Si: silicon with 1 As added and 3 Si removed, in charge state −1, structure a2cf72
functional: PBEsol
energy from the start: -0.80 eV